Formula; Space group; Case; Theory; Remark; Result
In-Zn-O in the amorphous phase (In:Zn at. ratio 2:1); -; O atom (bonded to 4 In at 2.10 to 2.35 Å), defect-free, quenched sample 6; HSE06 on r²SCAN geometries; "such values missed their lab check; a learned potential made the glass"; quadrupole coupling C_Q of ¹⁷O 3.42 MHz
N on O's site in amorphous Ga-Zn oxide (Ga:Zn = 1:1); -; at an O site originally bonded to Ga at 1.86 Å, Ga at 1.87 Å, Zn at 1.93 Å; HSE06; "a learned potential made the glass; not checked against measurements, and a related check on crystals missed; a single hole may be bound too weakly; one site in one model"; "transition level below conduction band (+1/0) 2.08 eV; transition level below conduction band (0/-1) 1.30 eV; transition level above valence band (+1/0) 1.06 eV; transition level above valence band (0/-1) 1.84 eV"
monoclinic zirconium dioxide; P2_1/c, monoclinic; complex formed by a Mg atom occupying a Zr lattice site and a Hf atom occupying a Zr lattice site (MgZr–HfZr), charge -1, spin 1/2, about C1 symmetry, nucleus: O with 1 Hf at 2.05 Å and 2 Zr at 2.08 to 2.21 Å, 2.68 Å from the atom with the most spin; HSE06; this charge is never the stable one; "isotropic ¹⁷O hyperfine coupling a -12.1 MHz; axial ¹⁷O hyperfine coupling b (A∥ = a + 2b) -9.39 MHz; net spin on the atom (in its Voronoi cell) 0.053 electrons; net s spin on the atom (in its PAW sphere) 0.002 electrons; net p spin on the atom (in its PAW sphere) 0.048 electrons"
bare Ti(0001); -; adsorbed product of the step H2 → H* + H* (H2 dissociates at a bond to H), coverage 0.84 per nm²; r²SCAN on r²SCAN+rVV10 geometries; the product may have lower forms; work function with the adsorbate 4.52 eV